Formula, Case, Theory, Remark, Result
"methylated amorphous SiO2 (a model of SiOCH), with 2.8 Si-CH3 and 1.4 OH per nm², carrying the product of O-H* + MoOF4 → O-MoOF3* + HF", "reaction MoOF3* + H2 → MoHOF2* + HF, 1.45 nm² cell", ωB97M-V//r2SCAN+rVV10, not checked against measurements; one patch of a glass that a learned potential made; the reference surface relaxed to a lower form; the slab may have a lower form, transition-state energy relative to the adsorbed state 1.63 eV; saddle-point energy relative to the isolated reactants 1.51 eV; E(adsorbed products) − E(separated reactants) 0.42 eV; net reaction energy with reactants and products at infinite separation 1.04 eV; product desorption energy 0.61 eV
Si(110) surface with each topmost Si atom bonded to one H atom, "etch step (*Si)(*SiH)2SiH + HF(g) → (*Si)(*SiH)2SiF + H2(g) (HF replacing H), in-plane cell area of 1.25 nm²", RPBE//r2SCAN+rVV10, r2SCAN+rVV10 missed its lab check on barriers, ΔE‡ relative to the adsorbed reactants 1.46 eV; ΔETS vs. isolated reactants 1.45 eV; ΔE‡_rev (adsorbed products → TS) 2.28 eV
"Si0.5Ge0.5(100)-(2×1), with one F on each dimer atom", "etch step (*Ge)2(*SiF)GeF + F(g) → (*Ge)2GeF2 + *SiF• (F• breaking the Ge-Si dimer bond, from the Ge side), 1.22 nm² cell", rev-vdW-DF2//r2SCAN+rVV10, r2SCAN+rVV10 missed its lab check on barriers; a barrierless path may exist; its electronic state is in doubt; one random arrangement of the alloy; semilocal DFT tends to lower or remove radicals' barriers, ΔE‡ relative to the initial state 0.36 eV; ΔETS (relative to the separated reactants) -3.09 eV; activation energy of the reverse reaction 0.29 eV